DD-r²SCAN gives a vacancy of Ti in tetragonal SrTiO3 (I4/mcm) (net spin 1 μB at charge -3 and 0 μB at charge -4) (remark: one charge is never the lowest (negative U); depends on the cell's size; may include a distortion of the host itself) a mass-weighted displacement ΔQ between the charge states (-3/-4) of 3.38 amu^½ Å and a largest displacement of an atom between the charge states (-3/-4) of 0.26 Å.

HISS gives N on O's site next to a vacancy of O in alpha-Al2O3 (R-3c) (net spin 1 μB at charge +2 and 0 μB at charge +1, in a metastable form at charge +1) a mass-weighted displacement ΔQ between the charge states (+2/+1) of 1.71 amu^½ Å and a largest displacement of an atom between the charge states (+2/+1) of 0.16 Å.